DFT results

At the SevenNet-l3i5+D3(BJ) (machine-learned potential) level, Cd5HgSe6 (Cm) (+2.4% [100] uniaxial strain) shows a strain energy per atom of 1.829 meV atom⁻¹ and a σ (uniaxial, tension positive) of 0.862 GPa.

According to PET-OMat-S (machine-learned potential), RuPd2Co3Si3 (Amm2) ([001]–[100] shear strain: +0.75%) has a strain energy per atom of 0.221 meV atom⁻¹ and a shear stress τ of 0.725 GPa.

At the GGA-PBEsol level, GaAlPSb (Pmm2) ([010]–[001] shear strain: +4.5%) shows a strain energy per atom of 6.954 meV atom⁻¹ and a shear stress τ of 2.036 GPa.

At the GGA-PBE level, InGaCdO4 (R3m) ([1-100]–[11-20] shear strain: +6.75%) shows a strain energy per atom of 7.697 meV atom⁻¹ and a shear stress τ of 2.736 GPa.

At the GGA-PBEsol level, Zr5Ge3 (P6_3/mcm) (uniaxial strain ∥ [0001]: +3%, transverse dimensions constant) (remark: doubtful) shows a strain energy per atom of 12.41 meV atom⁻¹.

At the r2SCAN meta-GGA level, zinc blende cadmium sulphide (-2% [001] uniaxial strain) shows a strain energy per atom of 0.852 meV atom⁻¹ and a σ (uniaxial, tension positive) of -0.486 GPa.

At the MACE-MPA-0 (machine-learned potential) level, ZrWTi2C4 (R-3m) (+3% biaxial strain in the (0001) plane, other dimensions held) shows a strain energy per atom of 34.18 meV atom⁻¹ and an average in-plane normal stress (+ tensile, − compressive) of 15.58 GPa.

At the PET-OMat-S (machine-learned potential) level, CoNiGeSi (Pm) ((001) in-plane biaxial strain of +2%) shows a strain energy per atom of 7.208 meV atom⁻¹ and an average in-plane normal stress (+ tensile, − compressive) of 4.441 GPa.

According to MACE-MPA-0 (machine-learned potential), Ta3SnS6 (P6_3/mcm) ((11-20) in-plane biaxial strain of -1.6%) has a strain energy per atom of 4.390 meV atom⁻¹ and an average in-plane normal stress (+ tensile, − compressive) of -2.080 GPa.

According to GGA-PBE, cubic perovskite cesium lead tribromide (uniaxial strain ∥ [110]: +2%, transverse dimensions constant) has a strain energy per atom of 1.464 meV atom⁻¹ and a σ (uniaxial, tension positive) of 0.548 GPa.

According to GFN1-xTB (tight binding), ordered Ge0.5Si2.5N4 (Pm) ((010) in-plane biaxial strain of +1.5%) has a strain energy per atom of 6.121 meV atom⁻¹ and an average in-plane normal stress (+ tensile, − compressive) of 5.559 GPa.

At the MACE-MPA-0 (machine-learned potential) level, Zn2InAlO5 (P63/mmc) (+2% biaxial strain in the (0001) plane) shows a strain energy per atom of 6.678 meV atom⁻¹ and an average in-plane normal stress (+ tensile, − compressive) of 4.335 GPa.